* SrAg2CuF6 [P21/c]: r2SCAN+U closest Cu–F contact distance 1.92 Å, closest Ag–F contact distance 2.36 Å, closest Sr–F contact distance 2.40 Å